Calculated properties

LDA (VWN) gives Bi4Te4SO (space group P2/m) (remark: doubtful: it includes the strain energy of another functional's geometry) a ΔH<sub>mix</sub> relative to Bi<sub>2</sub>Te<sub>2</sub>S (R-3m) and Bi<sub>2</sub>Te<sub>2</sub>O (R-3m) of 21.32 meV atom⁻¹.